Simulation summary

We ran PET-OMAD-S (machine-learned potential) on Ga4Al3InAs6P2 (space group #8) (remark: without LO-TO splitting) and found that its highest Γ-point phonon frequency is 395 cm^-1.
We ran PET-OMat-S (machine-learned potential) on Co3Ni2Cu (space group #99) (remark: without LO-TO splitting) and found that its highest Γ-point phonon frequency is 276 cm^-1.
We ran SevenNet-l3i5 (machine-learned potential) on BeZn4Se3Te2 (space group Imm2) (remark: without LO-TO splitting) and found that its highest Γ-point phonon frequency is 448 cm^-1.
We ran PET-OMat-S (machine-learned potential) on Ni2AgSn (space group #216) (remark: without LO-TO splitting) and found that its highest Γ-point phonon frequency is 188 cm^-1.
We ran DFT (PBEsol) on LaPd2Al2 (space group #129) (+1.5% biaxial strain parallel to (001), zero out-of-plane strain) (remark: without LO-TO splitting) and found that its highest Γ-point phonon frequency is 292 cm^-1.
We ran PET-OMat-S+D3(BJ) (machine-learned potential) on SnSi3Bi4S4 (space group #1) (remark: without LO-TO splitting) and found that its highest Γ-point phonon frequency is 481 cm^-1.
When Ru7Ir (space group P4/mmm) is calculated with SevenNet-0 (machine-learned potential) (remark: doubtful: it relaxed to a cell whose proportions differ from the given one's by over 8%; without LO-TO splitting), the highest Γ-point phonon frequency is 172 cm^-1.
When LiBa2AgP2 (space group #187) is calculated with SOGGA11 (remark: without LO-TO splitting), the highest Γ-point phonon frequency is 346 cm^-1.
When BAl3N2P2 (space group P3m1) is calculated with PET-MAD-S 1.6 (machine-learned potential) (remark: without LO-TO splitting), the highest Γ-point phonon frequency is 1275 cm^-1.
We ran PET-MAD-S 1.6 (machine-learned potential) on In2Al4As5Bi (space group #156) (remark: without LO-TO splitting) and found that its highest Γ-point phonon frequency is 376 cm^-1.
We ran MACE-MPA-0 (machine-learned potential) on Ir2Co3Rh (space group #25) (remark: without LO-TO splitting) and found that its highest Γ-point phonon frequency is 213 cm^-1.
When Cd4HgS4Te (space group Imm2) is calculated with PET-OMAD-S (machine-learned potential) (remark: without LO-TO splitting), the highest Γ-point phonon frequency is 271 cm^-1.
When K5AgO2Te (space group #123) is calculated with MACE-MPA-0 (machine-learned potential) (remark: without LO-TO splitting), the highest Γ-point phonon frequency is 528 cm^-1.
When La2Mo2C3 (space group #12) is calculated with SevenNet-l3i5 (machine-learned potential) (remark: without LO-TO splitting), the highest Γ-point phonon frequency is 592 cm^-1.
When BaLi2GeSSe3 (space group #1) is calculated with SevenNet-l3i5+D3(BJ) (machine-learned potential) (remark: without LO-TO splitting), the highest Γ-point phonon frequency is 363 cm^-1.
When CaRuPtSi2 (space group #119) is calculated with SevenNet-l3i5 (machine-learned potential) (remark: without LO-TO splitting), the highest Γ-point phonon frequency is 389 cm^-1.
When C12H4I4O2S4 (space group #2) (pressure: 4 GPa) is calculated with rVV10 (remark: without LO-TO splitting), the highest Γ-point phonon frequency is 3175 cm^-1.
We ran MACE-MPA-0+D3(BJ) (machine-learned potential) on C10Br8N2 (space group #14) (pressure: 3 GPa) (remark: without LO-TO splitting) and found that its highest Γ-point phonon frequency is 2042 cm^-1.
When LiAuCl2 (space group #166) is calculated with SevenNet-0 (machine-learned potential) (remark: without LO-TO splitting), the highest Γ-point phonon frequency is 284 cm^-1.
We ran PET-OMat-S (machine-learned potential) on AuCuZn2 (space group #59) (-1.6% equibiaxial strain in (001)) (remark: without LO-TO splitting) and found that its highest Γ-point phonon frequency is 203 cm^-1.
We ran PET-OMat-S (machine-learned potential) on InGaSb2 (space group #156) (remark: without LO-TO splitting) and found that its highest Γ-point phonon frequency is 189 cm^-1.
We ran DFT (PBEsol) on HgCuBrI (space group #156) (remark: without LO-TO splitting) and found that its highest Γ-point phonon frequency is 190 cm^-1.
We ran HSE12s on TaCoNiPt (space group #216) (remark: without LO-TO splitting) and found that its highest Γ-point phonon frequency is 227 cm^-1.
When C2H6N10S2 (space group #2) (pressure: 4.5 GPa) is calculated with HSE06+D3(BJ) (remark: doubtful: the cell isn't fully relaxed; without LO-TO splitting), the highest Γ-point phonon frequency is 3225 cm^-1.
When Fe4CoPt3 (space group #123) is calculated with PET-OMat-S (machine-learned potential) (remark: without LO-TO splitting), the highest Γ-point phonon frequency is 252 cm^-1.
When SiP4Se7 (space group #164) is calculated with BEEF-vdW (remark: without LO-TO splitting), the highest Γ-point phonon frequency is 342 cm^-1.
We ran HSE06 hybrid DFT on Zr2CuAs2 (space group P63/mmc) (remark: without LO-TO splitting) and found that its highest Γ-point phonon frequency is 289 cm^-1.
We ran SevenNet-l3i5+D3(BJ) (machine-learned potential) on LaTaN2O (space group #99) (remark: without LO-TO splitting) and found that its highest Γ-point phonon frequency is 680 cm^-1.
We ran PET-OMat-S (machine-learned potential) on FeCo5Pd (space group #160) (remark: without LO-TO splitting) and found that its highest Γ-point phonon frequency is 264 cm^-1.
We ran DFT-LDA on MgPbSe2 (space group #122) (remark: without LO-TO splitting) and found that its highest Γ-point phonon frequency is 281 cm^-1.
When CsSiS3 (space group #2) is calculated with PET-OMat-S (machine-learned potential) (remark: without LO-TO splitting), the highest Γ-point phonon frequency is 544 cm^-1.
We ran optB88-vdW on AuInTe2 (space group I-42d) (remark: without LO-TO splitting) and found that its highest Γ-point phonon frequency is 158 cm^-1.